Simulation summary

* polar orthorhombic HfO2 in Pca21, point defect Lu_{Hf}, total magnetic moment 2 μB for q = +1 and 1 μB for q = 0: HSE06 hybrid DFT (remark: the same atoms are lower as another defect; the host itself traps this carrier about as well) (+/0) donor level above the valence band 0.45 eV, (+/0) donor level below the conduction band 5.64 eV
* the aqueous cleavage of the Ge-N bond of Ge(OH)3-NHGeH3 (a cluster model of germanium oxynitride) by acid hydrolysis with H3O⁺, 3 further explicit waters, etchant at 1 mol/L, associative path: r²SCAN-D4/SMD//B3LYP-D4 (remark: this method missed its lab check; in ωB97M-V/SMD it lies below a neighboring minimum, so is no barrier from that side) ΔG(separated reactants → TS2) at 25 °C (H transfer) -15.6 kJ/mol